Formula  System  Functional  Remark  ΦBn(P↑) − ΦBn(P↓), averaged over both interfaces [eV]  Energy difference between polarization states (up minus down) [J m-2]  First-order offset voltage applied to the top electrode to make Pup and P_down equally stable [V]
Pca2_1 Hf0.5Zr0.5O2(111) ferroelectric capacitor with Rh(111) electrodes under short-circuit boundary conditions  6 cation planes thick, ordered alloy, fcc Rh strained to fit the film, abrupt single-domain model, polarization counted from cubic fluorite, with 1/2 H added for each outermost cation at its top interface  r2SCAN+rVV10  not checked against measurements  -0.06  -0.19  0.28